According to PBE0-D3(BJ)//ωB97X-D3(BJ), the gas-phase dissociative ionization e⁻ + Nb(O)HEt2 → Nb(O)Et2 + H⁺ + 2 e⁻ (remark: not checked against measurements) has a minimum energy thermochemically required for the reaction at 0 K of 16.55 eV.

At the r2SCAN+rVV10 level, hexagonal wurtzite Al0.67Sc0.33N with 2.08% anion-site As doping (zero pressure, single Al32Sc16N47As SQS realization, uniform (no nucleation or domain walls) switching through the layered hexagonal structure) shows a volume per cation site (TS) of 22.28 Å^3, an axial ratio c/a at the transition state of 1.268 and a calculated energy band gap (at the transition state) of 1.5 eV.

According to HSE06 ΔSCF on r2SCAN geometries, an O atom (of a hydroxyl; neighbours Ga at 2.04 Å (which has 5 O), In at 2.23 Å (6 O), In at 2.32 Å (6 O); H at 0.969 Å; 0.97 Å from the defect) at interstitial H (charge -1; as a hydroxyl; nearest metals Ga at 2.5 Å, In at 2.7 Å, In at 2.9 Å, In at 2.9 Å and In at 3.0 Å) in amorphous In-Ga-Zn oxide (In:Ga:Zn = 3:2:1) (remark: a learned potential made the glass; it may ionize in a larger cell; metals trap two of the electrons, and in HSE06 such forms are almost never as stable as charge +1; includes a lasting rearrangement of the glass; without the cell's charged background, about 0.2 eV higher per unit of positive charge) has a XPS chemical shift ΔE_b of the O 1s level relative to its mean in the defect-free film of 1.75 eV.

According to HSE06 hybrid DFT, Au at the Dy position in cubic Dy₂O₃ [Ia-3, #206] (on the 24d site with 6 O neighbours at a mean 2.28 Å, with the pure elements as reservoirs) (remark: the guest's 4f shell is frozen; not checked against measurements) has a defect formation energy with E_F halfway between the VBM and CBM of 10.20 eV, a most stable charge state with the Fermi level at midgap of 0.00 e, a defect formation energy at the valence band maximum (q = +2) of 7.95 eV, a defect formation energy at the valence band maximum (q = 0) of 10.20 eV, a defect formation energy at the valence band maximum (q = -2) of 15.78 eV and a defect formation energy at the valence band maximum (q = -4) of 26.24 eV.

According to PBEsol on r2SCAN geometries, one impact of a neutral 75 eV Ar atom on fluorinated monoclinic HfO2(-111) surface with 18.3 F atoms per nm² (at the instant of maximum force on the projectile, normal incidence onto a 0 K slab, aimed 0.1 Å from the highest Hf, flight line 0.54 Å from F (1.8 Å above the top) and 0.10 Å from Hf (at the top)) (remark: not checked against measurements; one trajectory, not a mean) has a potential energy change ΔE_pot from the resting slab and far-off projectile of 21.35 eV.

At the LAK on r2SCAN geometries level, an O atom (bonded to 2 In and 2 Zn; 3.59 Å from the defect) at interstitial H (charge -1; as H on metal; nearest metals Zn at 1.6 Å, In at 2.2 Å, Zn at 2.6 Å, Ga at 2.7 Å and Ga at 3.1 Å) in amorphous mixed oxide of indium, gallium and zinc in the atomic proportions 1:3:6 (remark: such values missed their lab check; a learned potential made the glass; usually not the lowest form at this charge; includes a lasting rearrangement of the glass) shows a ¹⁷O quadrupole coupling C_Q (eQV_zz/h) of -3.10 MHz.

According to r2SCAN meta-GGA, an O atom (bonded to 3 In and 1 Ga; 2.73 Å from the defect) at an O vacancy (charge 0; the missing O was bonded to 3 In; nearest metals In at 1.7 Å, In at 2.0 Å, In at 2.2 Å, In at 3.2 Å and In at 3.3 Å) in a-In-Ga-O (cation ratio In:Ga = 2:1) (remark: not checked against measurements; a learned potential made the glass; with the core hole its sign may differ) has an initial-state oxygen 1s core-electron binding energy minus its mean value in the film without defects of 0.36 eV and an O 1s binding energy shift in the initial-state approximation, relative to the same atom without the defect of 0.38 eV.

According to HSE06 hybrid DFT, the Al_Si-B_Si complex in 3C-SiC [F-43m] (lowest-energy configuration for each charge state) (remark: the pair may not be bound; not checked against measurements) has a change in defect formation energy at -1.5% volumetric strain under hydrostatic deformation, charge state -2, Fermi level at the VBM of -48 meV, a change in defect formation energy at +1.5% volumetric strain under hydrostatic deformation, charge state -2, Fermi level at the VBM of 43 meV, a formation energy shift for q = -2 at E_F = E_V under -2% in-plane biaxial strain on (001), energetically preferred orientation of -278 meV, a formation energy shift for q = -2 at E_F = E_V under +2% in-plane biaxial strain on (001), energetically preferred orientation of -250 meV, a formation energy at -1% strain under [110] uniaxial stress relative to the unstrained crystal, charge state -2, energetically most favourable orientation, Fermi level at the valence band maximum of -167 meV and a formation energy at +1% strain under [110] uniaxial stress relative to the unstrained crystal, charge state -2, energetically most favourable orientation, Fermi level at the valence band maximum of -67 meV.

According to DD-PBE0 on HSE06 geometries, Nb on Ga's site in beta-Ga2O3 [C2/m] (charge +1, spin 1/2, on the Ga site with 6 O at a mean 2.00 Å, about Cs symmetry) has a spin population summed over all Ga atoms of 0.04 electrons, a spin population summed over all Nb atoms of 0.79 electrons and a spin population summed over all O atoms of 0.17 electrons.

At the HSE06 hybrid DFT level, the point defect Ti_Al in wurtzite AlN [P6_3mc] (charge -1, spin 1, about C3v symmetry, nucleus: N with 3 Al at 1.83 to 1.85 Å and 1 Ti at 2.07 Å, 2.07 Å from the atom with the most spin, mean of 3 alike) shows a smallest-magnitude principal value of the ¹⁴N hyperfine tensor of -0.94 MHz, a ¹⁴N A-tensor eigenvalue of intermediate magnitude of -2.43 MHz, a largest-magnitude principal value of the ¹⁴N hyperfine tensor of -2.47 MHz and a core spin-polarisation contribution to the ¹⁴N Fermi contact term of -0.16 MHz.

At the r2SCAN meta-GGA level, the Li_Ga-Li_i complex in wurtzite GaN (charge -1, atom: Li with 5 N at 1.90 to 2.38 Å, 1 Li at 1.92 Å and 4 Ga at 2.32 to 2.54 Å, part of the defect) shows a QTAIM atomic charge of Li in the ground state of 0.82 e.

At the r2SCAN meta-GGA level, an O atom (bonded to 2 Ga and 1 Zn; 2.45 Å from the defect) at interstitial H (charge -1; as a hydroxyl; nearest metals Ga at 2.3 Å, Ga at 2.3 Å, Zn at 2.8 Å, Zn at 3.0 Å and In at 3.0 Å) in amorphous mixed oxide of indium, gallium and zinc in the atomic proportions 1:2:1 (remark: not checked against measurements; a learned potential made the glass; metals trap two of the electrons, and in HSE06 such forms are almost never as stable as charge +1; includes a lasting rearrangement of the glass; without the cell's charged background, about 0.2 eV higher per unit of positive charge; with the core hole its sign may differ) shows an initial-state oxygen 1s core-electron binding energy minus its mean value in the film without defects of -0.49 eV and an O 1s binding energy shift in the initial-state approximation, relative to the same atom without the defect of -0.32 eV.

According to rev-vdW-DF2 with HSE06 band edges, Ir on B's site in zinc-blende BP [F-43m] (with the pure elements as reservoirs) (remark: not checked against measurements) has a defect formation energy with E_F halfway between the VBM and CBM of 3.43 eV and a most stable charge state with the Fermi level at midgap of 0.00 e.

At the RPBE//rev-vdW-DF2 level, the reaction CH3* + O* → CH2* + OH* on Rh(100) shows an E_TS − E_IS, with the reactants adsorbed separately as the initial state of 0.98 eV.

At the HSE06 hybrid DFT level, the point defect Os_Ti in tetragonal SrTiO3 (M_tot = 3 μ_B at q = +1, M_tot = 2 μ_B at q = 0) (remark: the carrier changes its orbital on the way; depends on the cell's size; may include a distortion of the host itself; from an extrapolated curve; such barriers missed their lab check, and real ones can be far lower) shows a classical electron-capture energy barrier from the crossing of the configuration-coordinate curves, initial charge +1 of 0.00 eV.

According to r2SCAN molecular dynamics, the recoil ejection of F from the surface of (110)-oriented aluminum with 4.4 × 10¹⁴ fluorine atoms/cm² added to its bare surface (single recoil event of 8.506 eV, outermost F knocked outward at 0° to the surface normal, 1 F-Al bond to the substrate, 0.90 nm² supercell at 0 K) has a normal component of the F kinetic energy after 6.01 fs of 6.80 eV, a normal component of the F kinetic energy after 13.02 fs of 4.61 eV, a normal component of the F kinetic energy after 20.02 fs of 3.16 eV, a normal component of the F kinetic energy after 30.24 fs of 2.07 eV, a normal component of the F kinetic energy after 42.34 fs of 1.53 eV and a normal component of the F kinetic energy after 55.81 fs of 1.30 eV.